## ferroelectric orthorhombic HfO2, Hf-site Zr, charge -1, spin 1/2, about C1 symmetry, nucleus: Hf with 7 O at 2.07 to 2.34 Å, 3.27 Å from the atom with the most spin
HSE06 results
remark: hardly checked against measurements for such a metal; the electron may be partly the host's own; the isotropic part lacks core polarization
¹⁷⁷Hf A-tensor eigenvalue of smallest magnitude: -10.9 MHz
¹⁷⁷Hf A-tensor eigenvalue of intermediate magnitude: -17.1 MHz
¹⁷⁷Hf principal hyperfine coupling constant (largest in magnitude): -19.7 MHz